Calculated properties

Q: What does r2SCAN give for S bound to a monovacancy in cubic platinum (Fm-3m) (S in 8-fold Pt coordination) (remark: run without spin, though r2SCAN would give the crystal moments)?
A: The S LVM energy (lowest of 3 modes, fixed host) is 27 meV, the second-lowest of the three local vibrational mode energies of S (host atoms fixed) is 27 meV and the highest vibrational mode energy ħω of S (host atoms fixed) is 35 meV.

Task: estimate the rev-vdW-DF2 result for interstitial F in the subsurface of Sc-terminated ScSi(010) (axes c < a < b, the most weakly bound atom of an adsorbed layer of 10.3 F atoms/nm² (6 per cell), with the others left on the surface, most stable site 2.15 to 4.3 Å deep).
Answer: F height above the topmost atoms of the clean surface -3.58 Å, shortest F–Sc distance 2.16 Å, shortest F–Si distance 2.60 Å, distance between F and its nearest F neighbour in the adsorbed layer 5.61 Å and net charge on fluorine (Bader partitioning) -0.88 e

Task: estimate the r2SCAN ΔSCF on r2SCAN+rVV10 geometries result for a C atom (in C9H17N2Zr; bonded to 3 H and N; one of 4 alike) of the adsorbed product of the step O-H* + ZrCp(NMe2)3 → O-Zr(C5H5)(NMe2)2* + HNMe2 on hydroxylated β-Ga2O3(010), with 5.8 terminal OH and 5.8 bridging OH per nm² (coverage 0.73 per nm²) (remark: not checked against measurements; the product may have lower forms).
Answer: C 1s BE shift vs. C bonded to 3 H and N in ZrCp(NMe2)3(g) -0.46 eV, initial-state part of the C 1s shift (relative to C bonded to 3 H and N in gaseous ZrCp(NMe2)3) 0.43 eV and screening contribution to the C 1s CLS vs. C bonded to 3 H and N in gas-phase cyclopentadienyl tris(dimethylamido)zirconium -0.89 eV

Task: estimate the r2SCAN on r2SCAN+rVV10 geometries result for HfS2 (P-3m1) with P on 5.56% of the S sites (1.7×10²¹ cm⁻³) (layered bulk, neutral dopants in a periodic supercell, undoped r2SCAN+rVV10 lattice parameters, without SOC) (remark: not checked against measurements; its carriers are neither clearly free nor bound).
Answer: total moment μ_tot per dopant 0.25 Bohr magnetons, on-site magnetic moment of phosphorus 0.07 Bohr magnetons and magnetic moment on the atoms neighboring P 0.01 Bohr magnetons